Computed values

r²SCAN gives BaOsN2 in P4/mmm a mass density of 9.00 g cm⁻³, a cohesive energy (E<sub>coh</sub>) of 5.42 eV atom⁻¹ and a Fermi-level density of states of 0.361 per eV per atom.

r2SCAN+rVV10 gives LiSrLaSe<sub>3</sub> in Imm2 a mass density of 4.67 g cm⁻³, a decomposition energy ΔE<sub>d</sub> (compound minus competing phases) of 58 meV per atom and a cohesive energy (E<sub>coh</sub>) of 4.73 eV atom⁻¹.

r²SCAN gives La<sub>4</sub>Ac<sub>2</sub>O<sub>6</sub>Te<sub>3</sub> in Immm a mass density of 7.10 g cm⁻³, a decomposition energy ΔE<sub>d</sub> (compound minus competing phases) of 6 meV per atom and a cohesive energy (E<sub>coh</sub>) of 6.40 eV atom⁻¹.

r2SCAN+rVV10 gives KAuTe in Pmma a mass density of 6.13 g cm⁻³, a decomposition energy ΔE<sub>d</sub> (compound minus competing phases) of 13 meV per atom and a cohesive energy (E<sub>coh</sub>) of 3.13 eV atom⁻¹.